With r2SCAN on r2SCAN+rVV10 geometries, we obtain for a Ga atom (in C2H5Ga; bonded to C, and to 4 O of the surface) of the adsorbed product of the step O-H* + O-GaEt2* → (O)2GaEt* + C2H6 (earlier: GaEt3 binds at O-H and loses Et as C2H6) on hydroxylated β-Ga2O3(010) surface with 5.8 terminal and 5.8 bridging OH groups per nm² (coverage 0.73 × 10¹⁴ cm⁻²) (remark: the product may have lower forms) a Ga Bader charge (ground state) of 1.71 e, a Bader atomic charge q(Ga) in the core-hole final state, hole charge counted of 2.04 e and an increase in the adsorbate's Bader electron population with the core hole (an overestimate of the charge transfer) of 0.38.